In6NP2As3 (P3m1), Ge substituting for As (site 3 of 3), 16.7% Ge by DFT-r2SCAN → a 4.127 Å, c 20.57 Å, average distance from the dopant site to its 4 nearest neighbors 2.662 Å, ΔV$_{atom}$/V$_{atom}$ -0.007 %